Calculated properties

RPBE//r²SCAN+rVV10 predicts that the etch step (*O)2SiF2 + Cl(g) → (*O)SiClF2 + *O• (Cl• breaking the Si-O back bond, from the Si side) on am-SiO2 with 4.1 F per nm² of surface (at a site where one Si atom starts bonded to F at 1.56, F at 1.58, O at 1.60, O at 1.61 Å, 1.45 nm² cell) (remark: not checked against measurements; one patch of a glass that a learned potential made; one site of one small amorphous model; the surface is metastable, as it has a lower form; without the halogen atom's spin-orbit coupling) has an adsorption energy before reaction (negative if bound) of 0.09 eV, a reaction energy (from the separated reactants to the product) of 1.07 eV and a reaction energy (from the separated reactants to the product, at the best site found) of 0.91 eV.

HSE06-D3(BJ)//r²SCAN+rVV10 predicts that the etch step CH3F(g) → CH3 (on 1 Si) + F (on 1 Si) (CH3F breaking its C-F bond) on clean 2×2 adatom–rest-atom reconstructed Si(111) (1.54 nm² cell) (remark: not checked against measurements) has an adsorption energy before reaction (negative if bound) of -0.26 eV and a reaction energy (from the separated reactants to the product) of -3.91 eV.

HSE06-D3(BJ)//r²SCAN+rVV10 gives the etch step (*N)2(*NH)SiF + HF(g) → (*N)(*NH)SiF2 + *NH (HF breaking the Si-N back bond (to *N)) on amorphous Si3N4 with 4.3 F and 4.3 NH per nm² (at the Si that starts bonded to F at 1.59, N at 1.69, N at 1.80 and N at 1.84 Å, whose 1.80 Å bond breaks, 1.16 nm² cell) (remark: not checked against measurements; one patch of a glass that a learned potential made; one site of one small amorphous model; the surface is metastable, as it has a lower form) an adsorption energy before reaction (negative if bound) of -0.47 eV and a reaction energy (from the separated reactants to the product, at the best site found) of -2.17 eV.

RPBE//r²SCAN+rVV10 predicts that the etch step PF3(g) → F (on 1 Ge) + PF2 (on 1 Ge) (PF3 breaking its P-F bond) on bare Ge(111), with adatoms and rest atoms (2×2) (1.66 nm² cell) (remark: not checked against measurements) has an adsorption energy before reaction (negative if bound) of 0.13 eV and a reaction energy (from the separated reactants to the product) of 0.17 eV.